Calculated properties

At the DFT (LDA) level, orthorhombic InGaS<sub>3</sub> [#36] (remark: without LO-TO splitting) shows an ω<sub>max</sub>(Γ) of 390 cm^-1. At the MS-PBEl level, tetragonal Zr<sub>3</sub>Au [#123] shows an electronic density of states near the Fermi level (within about 0.2 eV) of 0.751 states/eV per atom and an average Fermi velocity of 2.956 10⁵ m/s.